First-principles data

Ca3Al2Si3O12 (space group Ia-3d), ion: Mn4+ by r²SCAN+U, scaled to measurement -> energy of Mn⁴⁺'s ²E line from r2SCAN+U 1.81 eV